vanadium-doped silicon (Fd-3m) with a substitutional dopant concentration of 3.9×10²⁰ cm⁻³ (0.781 at.%), neutral dopants in a periodic supercell, undoped r2SCAN lattice parameters, without SOC
functional: r2SCAN
remark: not checked against measurements; its carriers are neither clearly free nor bound
band center of the majority-spin V d impurity band in the conduction band relative to E_VBM: 1.41 eV
E_min(V d, majority spin, CB) − E_VBM: 1.09 eV
E_top(majority-spin V d, CB) − E_VBM: 1.77 eV
filling of the majority-spin vanadium d level in the conduction band: 0.0 %
percentage of the majority-spin V d level in the conduction band residing on V: 39 %